{"compound": "OH-terminated m-HfO₂(-111) (terminal OH: 2.3 nm⁻², bridging OH: 2.3 nm⁻²)", "system": "surface Hf atom (bonded to 6 O and H; 1.7 Å below the adsorbate-free surface's top heavy atom; one of 2 alike) beside intact adsorbed SiH2(NMe2)2, adsorbed at an areal density of 0.76/nm²", "method": "HSE06 ΔSCF on r2SCAN+rVV10 geometries", "remark": "its lab check passed, but had no case like this; a bond of the surface opens; less sure for a transition metal in a compound", "Hf 4f7/2 BE shift from the substrate signal [eV]": -0.01}
{"compound": "CdS", "space_group": "P6₃mc, no. 186", "system": "hexagonal wurtzite, tensile loading parallel to [2-1-10], cell otherwise free to deform", "method": "DFT-r2SCAN", "true stress in tension at 15% strain [GPa]": 5.60, "true stress in tension at 15.6% strain [GPa]": 5.67, "true stress in tension at 16.2% strain [GPa]": 5.80, "true stress in tension at 17.5% strain [GPa]": 5.98, "true stress in tension at 19.1% strain [GPa]": 6.08, "true stress in tension at 19.5% strain [GPa]": 6.06}
{"compound": "clean (10-10)-oriented AlN surface", "system": "C atom (bonded to 2 F and 2 C; one of 4 alike) of intact adsorbed octafluorocyclobutane, adsorbed at an areal density of 1.08/nm²", "method": "r2SCAN ΔSCF on r2SCAN+rVV10 geometries", "remark": "not checked against measurements", "initial-state part of the C 1s shift (relative to C bonded to 2 F and 2 C in gaseous C4F8) [eV]": 0.63}
{"compound": "reaction Co(EtCp)2(g) + H2(g) + 2 SiH4(g) → CoSi2(s) + 7 C2H4(g)", "method": "RPBE//rev-vdW-DF2", "remark": "this method missed its lab check, putting depositions too far uphill", "E_elec(products) − E_elec(reactants) [eV]": -0.84, "reaction Gibbs energy at 200 °C with all gaseous species at partial pressures of 1 bar [eV]": -3.00, "reaction Gibbs energy at 300 °C with all gaseous species at partial pressures of 1 bar [eV]": -3.53, "reaction Gibbs energy at 400 °C with all gaseous species at partial pressures of 1 bar [eV]": -4.05}
{"compound": "bare Mo(110) surface", "system": "band of the symmetric Mo-O stretch of O bonded to C and two Mo (2 modes per cell) at the reacting site after the step Ru(dmbd)(CO)3 → Ru(dmbd)(CO)2* + CO* (dmbd = 2,3-dimethylbutadiene), supercell cross-section 1.1 nm²", "method": "DFT-PBEsol", "remark": "the product may have lower forms", "mean length of the bonds involved in the stretch [Å]": 2.170}
{"compound": "the gas-phase oxygen transfer Rh(CH2CHCH2)(CO)2 + N2O → RhO(CH2CHCH2)(CO)2 + N2", "method": "transition-state theory with Eckart tunneling on PBE0-D3(BJ)//ωB97X-D3(BJ)", "remark": "the same calculation in ωB97M-V missed its lab check on rates; part of the path wasn't followed, so the barrier may be higher; a far lower saddle may exist", "log₁₀[k∞(100 °C)/(cm³ molec⁻¹ s⁻¹)]": -41.1, "log₁₀[k∞(200 °C)/(cm³ molec⁻¹ s⁻¹)]": -35.1, "log₁₀[k∞(300 °C)/(cm³ molec⁻¹ s⁻¹)]": -31.2, "log₁₀[k∞(400 °C)/(cm³ molec⁻¹ s⁻¹)]": -28.4}
{"compound": "InAl₃P₄", "space_group": "P-43m, no. 215", "system": "substitutional C on the In site (C_In), atomically ordered alloy", "method": "r2SCAN with HSE06 band edges", "remark": "a charge may not be stable; such peaks were too low in GaN; this method missed its lab check on levels", "photoluminescence peak energy for radiative recombination of a valence-band hole with the defect in charge state 0 [eV]": 0.90}
{"compound": "GaAl7N8", "space_group": "Cm", "system": "Sr on Ga's site, an ordered alloy", "method": "DFT-HSE06", "remark": "a charge may not be stable; a lower state may be missing; the host's gap may be too narrow; not checked against measurements", "trap level Et − Ev (+2/+1) [eV]": 0.16, "trap depth Ec − Et (+2/+1) [eV]": 5.07}